open-framework elemental silicon (Si24)
functional: r2SCAN + spin-orbit coupling
valence spin splitting: 0.00 meV
valence spin splitting coefficient α: 0.00 eV Å
conduction spin splitting: 0.00 meV
conduction spin splitting coefficient α: 0.00 eV Å

TlLaTeS (R-3m)
functional: r2SCAN + spin-orbit coupling
valence spin splitting: 0.00 meV
valence spin splitting coefficient α: 0.00 eV Å
conduction spin splitting: 0.00 meV
conduction spin splitting coefficient α: 0.00 eV Å

C18H14BrN3O2S (P-1)
functional: r2SCAN + spin-orbit coupling
valence spin splitting: 0.00 meV
valence spin splitting coefficient α: 0.00 eV Å
conduction spin splitting: 0.00 meV
conduction spin splitting coefficient α: 0.00 eV Å

Rb2NaIn3Br6 (C2/m)
functional: r2SCAN + spin-orbit coupling
valence spin splitting: 0.00 meV
valence spin splitting coefficient α: 0.00 eV Å
conduction spin splitting: 0.00 meV
conduction spin splitting coefficient α: 0.00 eV Å

C8H20N22O6 (P-1)
functional: r2SCAN + spin-orbit coupling
valence spin splitting: 0.00 meV
valence spin splitting coefficient α: 0.00 eV Å
conduction spin splitting: 0.00 meV
conduction spin splitting coefficient α: 0.00 eV Å

Sr4P2IBr (R-3m)
functional: r2SCAN + spin-orbit coupling
valence spin splitting: 0.00 meV
valence spin splitting coefficient α: 0.00 eV Å
conduction spin splitting: 0.00 meV
conduction spin splitting coefficient α: 0.00 eV Å

AgInTiS3 (Cmcm)
functional: r2SCAN + spin-orbit coupling
valence spin splitting: 0.00 meV
valence spin splitting coefficient α: 0.00 eV Å
conduction spin splitting: 0.00 meV
conduction spin splitting coefficient α: 0.00 eV Å

Sr3GeP4 (Pnma)
functional: r2SCAN + spin-orbit coupling
valence spin splitting: 0.00 meV
valence spin splitting coefficient α: 0.00 eV Å
conduction spin splitting: 0.00 meV
conduction spin splitting coefficient α: 0.00 eV Å